Calculated properties

When 2H-strontium nickelate is calculated with DFT (r2SCAN), the band gap Eg neglecting spin-orbit coupling (r2SCAN) is 1.67 eV.

We ran DFT (r2SCAN) on YCu2ScO4 (#164) and found that its band gap Eg neglecting spin-orbit coupling (r2SCAN) is 2.67 eV.

When Ca3SnI2 (#71) is calculated with DFT (r2SCAN), the band gap Eg neglecting spin-orbit coupling (r2SCAN) is 0.29 eV.

We ran DFT (r2SCAN) on half-Heusler ScNiBi (#216) and found that its band gap Eg neglecting spin-orbit coupling (r2SCAN) is 0.26 eV.

We ran DFT (r2SCAN) on CuCl (Fm-3m) and found that its band gap Eg neglecting spin-orbit coupling (r2SCAN) is 0.92 eV. When CuCl (F-43m) is measured, the band gap is 3.4 eV.

We ran DFT (r2SCAN) on Ba4BiAsCl2 (#10) and found that its band gap Eg neglecting spin-orbit coupling (r2SCAN) is 0.90 eV.

When LiSr2ScB4O10 (P21/c) is calculated with DFT (r2SCAN), the band gap Eg neglecting spin-orbit coupling (r2SCAN) is 5.40 eV.

We ran DFT (r2SCAN) on YInSe3 (#11) and found that its band gap Eg neglecting spin-orbit coupling (r2SCAN) is 1.52 eV.